Simulation summary

With r²SCAN with independent particles and HSE06's gap, where absorption reaches 1 per μm, we obtain for BiNbO4 [Pnna, #52] (gap: HSE06, wavelength: 365, thickness: 500) (remark: by direct transitions alone, 0.20 eV above the indirect gap) an E(α = 1 μm⁻¹) of 4.62 eV. Calculations on BaNb2O4 [Pmmn] with r²SCAN+rVV10 with independent particles and HSE06's gap, where absorption reaches 1 per μm yield an E(α = 1 μm⁻¹) of 1.57 eV.